DFT results

- zincblende gallium arsenide, defect pair of a gallium-on-arsenic antisite and zinc incorporated on the gallium sublattice, charge -1, atom: Ga with 3 Ga at 2.38 Å and 1 Zn at 3.07 Å, part of the defect: PBEsol ΔSCF on r2SCAN geometries (remark: such values missed their lab check, which had only other elements; one k-point can split like atoms by about 0.3 eV; less sure, as charge may have moved towards the hole) core-level Ga 2p binding-energy shift (relative to the perfect crystal) -0.98 eV
- Ge(100)-(2×1), with one OH and one H on each dimer, and every OH on the same side of the row, C atom (in C2H6In; bonded to 3 H and In; one of 2 alike) of reacted InMe3 (split into C2H6In (on O) and CH3 (on Ge)), coverage 0.78 per nm²: HSE06 ΔSCF on r2SCAN+rVV10 geometries (remark: its lab check passed, but had no case like this; other products may be lower) core-level C 1s binding energy (from the vacuum level of the adsorbate-free surface, calibrated to one measured line) 288.55 eV
- O on C's site with added H near the interface of nitrided SiO2 on the polar faces of 4H-SiC, depth 6.8 Å into 4H-SiC measured from interface 1, the (0001) Si face of 4H-SiC facing nitrided SiO₂: HISS (remark: one site in one model; the passivant doesn't stay bonded at the defect; not checked against measurements) binding energy (positive if bound) relative to a free H atom (charge +1 before and after) 2.25 eV, binding energy (positive if bound) relative to a free H atom (charge 0 before and after) 1.67 eV, binding energy (positive if bound) relative to a free H atom (Fermi level at the VBM of 4H-SiC) 1.14 eV, binding energy (positive if bound) relative to a free H atom (Fermi level at mid-gap of 4H-SiC) 1.78 eV, binding energy (positive if bound) relative to a free H atom (Fermi level at the CBM of 4H-SiC) 1.87 eV
- hydroxylated monoclinic HfO2(-111), with 2.3 terminal OH and 2.3 bridging OH per nm², band of the Si-Cl stretch of Cl bonded to Si (mixed with the skeletal bend at Si bonded to three Cl and two O; one mode per cell) at the reacting site after the step O-H* + SiCl4 → O-SiCl3* + HCl, 1.3 nm² cell: rev-vdW-DF2 (remark: not checked against measurements; the product may have lower forms) infrared intensity (per cell, field normal to the surface) 24 km/mol
- silicon carbide (P6₃mc), C_i at the C-terminated core of the 90° Shockley partial of a basal-plane dislocation, 4H polytype, Burgers vector 1/3⟨1-100⟩, line along ⟨11-20⟩, glide plane (0001), core structure: glide set, with the single-period reconstruction, one defect per 12.3 Å of line: DFT-r2SCAN relaxation volume (in the bulk, charge 0) 13.3 Å³
- solid Os(CO)4Cl2, molecular crystal, space group C2/c, 2 formula units per primitive cell: rev-vdW-DF2 (remark: this method missed its lab check on differences between like compounds) change in zero-point energy on sublimation -3.3 kJ/mol
- the reaction CH3OH* → CH3* + OH* on Ru(10-15) precovered with 8.9 O per nm², 1.35 nm² cell: optB88-vdW//rev-vdW-DF2 (remark: the same calculation in rev-vdW-DF2 missed its lab check on clean surfaces' barriers; the layer rearranges into a higher form than its reference, and a lower one may exist; the search may have missed a lower arrangement of the layer) reverse activation barrier from the separately adsorbed products 1.62 eV
- In₂O₃ in non-crystalline form, reaction In-O + NH3 → In-NH2 + H-O of one molecule with one In-O bond, one representative scissile bond (2.24 Å), attacked In centre bound to 6 O, leaving-group O bound to 4 In at 99°, 100° and 103° to the scissile bond: r2SCAN+rVV10 (remark: a learned potential made the glass; other bonds change too; includes a lasting rearrangement of the glass) zero-point correction to the energy of the molecule beside the bond before it reacts (relative to the free gas and the empty glass) 0.13 eV